Computed values

The reaction Te-O + NH3 → Te-NH2 + H-O of one molecule with one Te-O bond in a-TeO2 (transition structure for scission of a representative 1.99 Å bond in a 123° Te–O–Te bridge, target Te bound to 4 O, departing O to 2 Te) was studied in r2SCAN+rVV10 (remark: a learned potential made the glass; the attacked bond doesn't fully break), where its QTAIM charge of the attacked Te center equals 2.24 e, its partial charge (Bader) on the leaving O equals -1.23 e, its partial charge (Bader) on the molecule's N equals -1.36 e and its net Bader charge on the transferring H equals 0.56 e.